DFT results

Q: What does MS2 give for Ta substituting for Cd in CdAs2 in I4122 (1 in 8) (remark: doubtful: it includes the strain energy of another functional's geometry)?
A: The substitutional energy is 2.47 eV.